Compound  Space group  Functional  Magnetic moment [μB per atom]
monoclinic ClFHg2I2  No. 8  HSE06+D3  0.00
orthorhombic HgS2Ta  No. 39  rev-vdW-DF2  0.00
rhombohedral Pd2RbSe3  No. 166  optB86b-vdW  0.00
orthorhombic Al5As4Sb  No. 44  r2SCAN+rVV10  0.00
MgBeGeSe4  I-4  r2SCAN+rVV10  0.00
Tl3NbSe4  I-43m  r2SCAN+rVV10  0.00
hexagonal CuGeLa3O7  No. 173  r²SCAN  0.00
Hg3GeSeS4  P1  r²SCAN  0.00
Hg2MoTe2O8  P-1  r²SCAN  0.00
tetragonal AsGaNi4Pd  No. 123  r²SCAN  0.00
PdAu2  Cmcm  r²SCAN  0.00
La4N2S3  Pnnm  r2SCAN+rVV10  0.00
tetragonal MgSb2Sr  No. 129  r²SCAN  0.00
CsCuZrTe3  Cmcm  r2SCAN+rVV10  0.00
orthorhombic KSbSr  No. 62  r²SCAN  0.00
cubic CdCsSb  No. 198  GGA-PBE  0.00